{"compound": "Pt2Pd", "space_group": "I4/mmm", "method": "r2SCAN+D3(BJ)-ATM", "density of states within about 0.2 eV of the Fermi level [states/eV per atom]": 1.799, "mean Fermi velocity [10⁵ m/s]": 3.468}
{"compound": "Mn2Co3Al", "space_group": "Cmmm", "method": "r2SCAN+rVV10", "density of states within about 0.2 eV of the Fermi level [states/eV per atom]": 0.410, "spin polarisation near the Fermi level [%]": 63.61, "largest spin moment on one atom [μB]": 2.981}
{"compound": "Sr2MnO3Cl", "space_group": "P4/nmm", "system": "(100) slab, 9.6 Å film", "method": "DFT-LDA", "density of states within about 0.2 eV of the Fermi level [states/eV per atom]": 0.153, "spin polarisation near the Fermi level [%]": 100, "largest spin moment on one atom [μB]": 3.561}
{"compound": "Hf2CoSn", "space_group": "P21/m", "system": "(100) slab, 16.3 Å film", "method": "r2SCAN+rVV10", "density of states within about 0.2 eV of the Fermi level [states/eV per atom]": 0.692}
{"compound": "HfTaGe", "space_group": "I4/mmm", "system": "(100) slab, 7.7 Å film", "method": "WC", "density of states within about 0.2 eV of the Fermi level [states/eV per atom]": 1.006}
{"compound": "Co2AlGe2", "system": "(0001) film, about 9 Å thick (on the ordered crystal's own axes)", "method": "rVV10", "density of states within about 0.2 eV of the Fermi level [states/eV per atom]": 0.474}
{"compound": "Ni3Sn-type Ti3In", "system": "(10-10) slab, 10.1 Å film", "method": "DFT-LDA", "density of states within about 0.2 eV of the Fermi level [states/eV per atom]": 1.521}
{"compound": "CaIrNiP2", "space_group": "I-4m2", "system": "(100) slab, 7.9 Å film", "method": "optB88-vdW", "density of states within about 0.2 eV of the Fermi level [states/eV per atom]": 0.461}
{"compound": "Y4HfN5", "space_group": "I4/m", "system": "(110) slab, 16.0 Å film", "method": "DFT (PBEsol)", "density of states within about 0.2 eV of the Fermi level [states/eV per atom]": 0.183}
{"compound": "Co4Pd", "space_group": "R-3m", "system": "(10-11) surface, 4.4 Å film", "method": "DFT (PBEsol)", "density of states within about 0.2 eV of the Fermi level [states/eV per atom]": 1.079, "spin polarisation near the Fermi level [%]": -71.20, "largest spin moment on one atom [μB]": 1.954}
{"compound": "Zr2TaSe5Te", "space_group": "Cm", "system": "sheet, 2 layers", "method": "HSE06+D3(BJ)", "density of states within about 0.2 eV of the Fermi level [states/eV per atom]": 0.277}
{"compound": "SrCrF6", "space_group": "R-3m", "system": "(11-20) slab, 10.7 Å film", "method": "vdW-DF2", "density of states within about 0.2 eV of the Fermi level [states/eV per atom]": 0.477, "spin polarisation near the Fermi level [%]": 100, "largest spin moment on one atom [μB]": 1.984}
{"compound": "Rh2ZnGe", "space_group": "Fm-3m", "system": "(110) slab, 4.2 Å film", "method": "DFT (r2SCAN)", "density of states within about 0.2 eV of the Fermi level [states/eV per atom]": 0.516}
{"compound": "Sc6SiSe5", "space_group": "C2/m", "system": "(010) slab, 17.2 Å film", "method": "r2SCAN+D3(BJ)-ATM", "density of states within about 0.2 eV of the Fermi level [states/eV per atom]": 0.538}
{"compound": "Heusler TbPd2Sn", "method": "DFT (PBEsol)", "density of states within about 0.2 eV of the Fermi level [states/eV per atom]": 2.184, "mean Fermi velocity [10⁵ m/s]": 1.265, "spin polarisation near the Fermi level [%]": -75.74, "largest spin moment on one atom [μB]": 5.896}
{"compound": "Zr4TiZn", "space_group": "Cmmm", "method": "HISS", "density of states within about 0.2 eV of the Fermi level [states/eV per atom]": 0.788}
{"compound": "Hf2Co2Zn", "system": "(010) film, about 10 Å thick (on the ordered crystal's own axes)", "method": "DFT (r2SCAN)", "density of states within about 0.2 eV of the Fermi level [states/eV per atom]": 0.755}
{"compound": "V", "space_group": "Fd-3m", "system": "(001) surface, 8.0 Å film", "method": "DFT (PBEsol)", "density of states within about 0.2 eV of the Fermi level [states/eV per atom]": 1.211}
{"compound": "SrCoNi2", "space_group": "R-3m", "system": "(11-20) slab, 6.0 Å film", "method": "DFT (PBEsol)", "density of states within about 0.2 eV of the Fermi level [states/eV per atom]": 1.282, "spin polarisation near the Fermi level [%]": -63.45, "largest spin moment on one atom [μB]": 1.747}
{"compound": "Cr2NbMoN4", "space_group": "P3m1", "system": "(11-20) slab, 4.2 Å film", "method": "hybrid DFT (HSE06)", "density of states within about 0.2 eV of the Fermi level [states/eV per atom]": 0.417}
{"compound": "Co3Pd", "space_group": "P63/mmc", "system": "(10-10) slab, 8.9 Å film", "method": "WC", "density of states within about 0.2 eV of the Fermi level [states/eV per atom]": 0.839, "spin polarisation near the Fermi level [%]": -66.10, "largest spin moment on one atom [μB]": 1.993}
{"compound": "NaNiO2", "space_group": "Pmmn", "system": "(010) slab, 4.5 Å film", "method": "DFT (PBEsol)", "density of states within about 0.2 eV of the Fermi level [states/eV per atom]": 0.702}
{"compound": "MnFe2Pt", "space_group": "I4/mmm", "method": "DFT (r2SCAN)", "remark": "not the ground state", "density of states within about 0.2 eV of the Fermi level [states/eV per atom]": 0.641, "mean Fermi velocity [10⁵ m/s]": 4.084, "spin polarisation near the Fermi level [%]": -45.16, "largest spin moment on one atom [μB]": 3.555}
{"compound": "Ti2Ni", "system": "(101) film, about 14 Å thick ({310} on the underlying cubic axes), with Sc for the outermost Ti", "method": "vdW-DF3-opt2", "density of states within about 0.2 eV of the Fermi level [states/eV per atom]": 0.928}
{"compound": "Nb8Rh", "space_group": "I4/mmm", "method": "DFT (PBEsol)", "density of states within about 0.2 eV of the Fermi level [states/eV per atom]": 0.824, "shear modulus (Hill average) [GPa]": 60.66, "Young's modulus (Hill average) [GPa]": 165.1, "elastic constant C11 [GPa]": 308.6, "elastic constant C12 [GPa]": 146.6, "elastic constant C13 [GPa]": 144.7}
{"compound": "YPdAuIn", "space_group": "F-43m", "system": "(110) surface, 9.6 Å film", "method": "DFT (r2SCAN)", "density of states within about 0.2 eV of the Fermi level [states/eV per atom]": 0.575}
{"compound": "Sr2Pd2Bi3", "space_group": "C2/m", "system": "(100) surface, 15.9 Å film", "method": "DFT (r2SCAN)", "density of states within about 0.2 eV of the Fermi level [states/eV per atom]": 0.334}
{"compound": "MnCo2", "space_group": "Cmcm", "system": "(001) slab, 3.9 Å film", "method": "hybrid DFT (HSE06)", "density of states within about 0.2 eV of the Fermi level [states/eV per atom]": 0.261, "spin polarisation near the Fermi level [%]": -17.70, "largest spin moment on one atom [μB]": 3.740}
{"compound": "ordered In0.5Al0.5As0.5Sb0.5", "space_group": "Pmmn", "system": "(100) slab, 12.5 Å film", "method": "DFT (r2SCAN)", "remark": "doubtful", "density of states within about 0.2 eV of the Fermi level [states/eV per atom]": 0.296}
{"compound": "Hf2Ti2C3N", "space_group": "R-3m", "system": "(11-20) slab, 7.9 Å film", "method": "hybrid DFT (HSE06)", "density of states within about 0.2 eV of the Fermi level [states/eV per atom]": 0.211}
{"compound": "Sc5PtAu4", "space_group": "P4/mmm", "system": "(101) surface, 9.9 Å film", "method": "DFT (r2SCAN)", "density of states within about 0.2 eV of the Fermi level [states/eV per atom]": 0.651}
{"compound": "YScPd2Ga2", "space_group": "P-3m1", "system": "(11-20) surface, 8.8 Å film", "method": "DFT (PBEsol)", "density of states within about 0.2 eV of the Fermi level [states/eV per atom]": 0.843}